Calculated properties

Calculations on the gas-phase reaction Al(C2H5)2(CH3O) → AlH(C2H5)(CH3O) + C2H4 with r²SCAN+rVV10//PBE0-D3(BJ) (remark: the same calculation in ωB97M-V missed its lab check on main-group barriers) yield an enthalpy of activation at 298 K for a single step of 130.3 kJ/mol. With rev-vdW-DF2//PBE0-D3(BJ), we obtain for the gas-phase reaction Rh(MeCp)(chd) → Rh(cyclo[CH2CHCHCHCHCH]) + MeCpH (MeCpH: 1-methylcyclopentadiene, chd: 1,3-cyclohexadiene) (remark: the same calculation in ωB97M-V missed its lab check on main-group barriers; the saddle lies below the separated products) an enthalpy of activation at 298 K for a single step of 243.3 kJ/mol. With ωB97M(2)//PBE0-D3(BJ), we obtain for the gas-phase reaction Si5H12 + HF → Si(SiH3)3F + SiH4 (remark: not checked against measurements; the barrier from the reactants' complex may be much higher) a ΔH‡ (298 K), one step, relative to separated reactants of 169.9 kJ/mol. Calculations on gas-phase abstraction from IrCl(CO)<sub>3</sub> by atomic hydrogen to form Ir(CO)<sub>3</sub> and HCl with r²SCAN-D4//ωB97X-D3(BJ) (remark: the same calculation in ωB97M-V missed its lab check on activation energies; the saddle lies below the separated products; strong spin-orbit coupling is left out) yield an enthalpy of activation at 298 K (doublet pathway, from separated reactants) of -50.4 kJ/mol. Calculations on the protonolysis reaction BCl<sub>3</sub>(g) + N<sub>2</sub>H<sub>4</sub>(g) → BCl<sub>2</sub>NHNH<sub>2</sub>(g) + HCl(g) with ωB97M-V//ωB97X-D3(BJ) (remark: this method missed its lab check on activation energies) yield an enthalpy of the singlet transition state relative to the separated reactants at 298 K of 1.6 kJ/mol. Calculations on the gas-phase protolysis MoO2Cl2 + HN(CH3)2 → MoO2(N(CH3)2)Cl + HCl with PBE0-D3(BJ)//ωB97X-D3(BJ) (remark: the same calculation in ωB97M-V missed its lab check on activation energies) yield an enthalpy of the singlet transition state relative to the separated reactants at 298 K of 27.8 kJ/mol. Calculations on the gas-phase protolysis Cu(acac)2 + N2H4 → Cu(NH2NH)(acac) + Hacac (Hacac: acetylacetone (enol), acac: acetylacetonate) with ωB97M-V//ωB97X-D3(BJ) (remark: this method missed its lab check on activation energies; the saddle lies below the separated products) yield an enthalpy of activation at 298 K (doublet pathway, from separated reactants) of 50.7 kJ/mol. With ωB97M(2)//PBE0-D3(BJ), we obtain for the gas-phase reaction PEt3 + H2O → PEt2(OH) + C2H6 (remark: not checked against measurements; the barrier from the reactants' complex may be much higher) a ΔH‡ (298 K), one step, relative to separated reactants of 309.2 kJ/mol. Calculations on the gas-phase reaction Ru(chd)(CO)2 + Si(OOH)(OSiH3)3 → RuH(OOSi(OSiH3)3)(chd)(CO)2 (second reactant: a molecular model of a hydroperoxide; surface modeled: silica; chd: 1,3-cyclohexadiene) with r²SCAN-D4//ωB97X-D3(BJ) (remark: not checked against measurements) yield an enthalpy of the singlet transition state relative to the separated reactants at 298 K of 31.9 kJ/mol. With CCSD(T)//ωB97X-D3(BJ), we obtain for the gas-phase protolysis SiF4 + HCl → SiClF3 + HF (remark: the same calculation in ωB97M-V missed its lab check on activation energies) an enthalpy of the singlet transition state relative to the separated reactants at 298 K of 172.3 kJ/mol. With r²SCAN-D4//ωB97X-D3(BJ), we obtain for the gas-phase reaction HfCl4 + B(OH)(OSiH3)2 → Hf(OB(OSiH3)2)Cl3 + HCl (second reactant: a molecular model of boron's hydroxyl; surface modeled: silica) (remark: not checked against measurements; the saddle lies below the separated products; another of the model's groups binds in the highest saddle, which may lie too low) an enthalpy of the singlet transition state relative to the separated reactants at 298 K of -5.6 kJ/mol. With ωB97M-V//ωB97X-D3(BJ), we obtain for the gas-phase oxidative addition RhCl(PF3) + NH3 → RhH(NH2)Cl(PF3) (remark: this method missed its lab check on activation energies) an enthalpy of the singlet transition state relative to the separated reactants at 298 K of 18.6 kJ/mol. With PBE0-D3(BJ), we obtain for the gas-phase reaction TaBr5 + HF → TaFBr4 + HBr (remark: not checked against measurements; the reactants first form a complex; the barrier from the reactants' complex may be much higher) a ΔH‡ (298 K), one step, relative to separated reactants of 0.9 kJ/mol and a ΔS<sub>act</sub> at 298 K, 1 bar (one step, reactants at infinite separation) of -138 J/(mol K). With optB88-vdW//PBE0-D3(BJ), we obtain for the gas-phase reaction AlH2(Me-amd) → AlH + HMe-amd (HMe-amd: N,N'-dimethylacetamidine, Me-amd: N,N'-dimethylacetamidinate) (remark: the same calculation in ωB97M-V missed its lab check on main-group barriers; the saddle lies below the separated products; a bond opens before this saddle, over an unknown barrier) an enthalpy of activation at 298 K for a single step of 237.8 kJ/mol. Calculations on vapor-phase H<sub>2</sub> addition to WOCl<sub>4</sub> producing WH(OH)Cl<sub>4</sub> with PW6B95-D3(BJ)//ωB97X-D3(BJ) (remark: not checked against measurements) yield an enthalpy of the singlet transition state relative to the separated reactants at 298 K of 196.3 kJ/mol. With ωB97M(2)//PBE0-D3(BJ), we obtain for the gas-phase reaction Al(CH3CH(CH2)CH3)I2 → Al(CH3)I2 + CH3CHCH2 (remark: the same calculation in ωB97M-V missed its lab check on main-group barriers) an enthalpy of activation at 298 K for a single step of 155.5 kJ/mol. Calculations on the protonolysis reaction SiF<sub>4</sub>(g) + CH<sub>3</sub>OH(g) → SiF<sub>3</sub>OCH<sub>3</sub>(g) + HF(g) with PW6B95-D3(BJ)//ωB97X-D3(BJ) (remark: the same calculation in ωB97M-V missed its lab check on activation energies) yield an enthalpy of the singlet transition state relative to the separated reactants at 298 K of 74.5 kJ/mol. With ωB97M-V//ωB97X-D3(BJ), we obtain for the gas-phase silylation Ti(N(CH3)2)3Cp + SiH4 → Ti(N(CH3)2)2(SiH3)Cp + HN(CH3)2 (remark: not checked against measurements) an enthalpy of the singlet transition state relative to the separated reactants at 298 K of 123.1 kJ/mol. With optB88-vdW//PBE0-D3(BJ), we obtain for the gas-phase reaction cyclo[CH2CH2CH2CHCH] → CpH + H2 (remark: the same calculation in ωB97M-V missed its lab check on main-group barriers) an enthalpy of activation at 298 K for a single step of 210.5 kJ/mol. Calculations on the gas-phase ligand exchange RhCp(CO)2 + AlH3 → RhH(CO)2 + AlH2Cp with r²SCAN-D4//ωB97X-D3(BJ) (remark: not checked against measurements; the saddle lies below the separated products; part of the path wasn't followed, so the barrier may be higher) yield an enthalpy of the singlet transition state relative to the separated reactants at 298 K of -12.4 kJ/mol. Calculations on the gas-phase reaction P(OMe)3 + NH3 → P(NH2)(OMe)2 + MeOH with CCSD(T)//PBE0-D3(BJ) (remark: not checked against measurements; the barrier from the reactants' complex may be much higher) yield a ΔH‡ (298 K), one step, relative to separated reactants of 198.7 kJ/mol. Calculations on the gas-phase reaction ZnCl2 + H2S → ZnCl(SH) + HCl with ωB97M(2)//PBE0-D3(BJ) (remark: not checked against measurements; the barrier from the reactants' complex may be much higher) yield a ΔH‡ (298 K), one step, relative to separated reactants of 36.6 kJ/mol. With ωB97M-V//ωB97X-D3(BJ), we obtain for the gas-phase oxygen transfer RhCp + N2O → RhOCp + N2 (remark: this method missed its lab check on activation energies) an activation enthalpy at 298 K relative to the separated reactants on the triplet surface of -28.6 kJ/mol. Calculations on the gas-phase reaction GeH3(SMe) → GeH2 + MeSH with PBE0-D3(BJ) (remark: not checked against measurements; the saddle lies below the separated products) yield a ΔH‡ (298 K), one step of 185.6 kJ/mol and an entropy change from reactants to transition state at 298 K and 1 bar, one step of 3 J/(mol K).